vdW-DF-cx gives Au2TeBr6 (space group R-3) a volume per atom of 28 A^3/atom. DFT-PBEsol gives Ta5Rh (space group Cmmm, orthorhombic) (uniaxially strained by +1% along [100]) a volume per atom of 17 A^3/atom. HSE06+D3 gives C8H18N2S4 (space group C2/m) a volume per atom of 11 A^3/atom. GAM gives Bi6Se5 (space group C2/m) a volume per atom of 33 A^3/atom.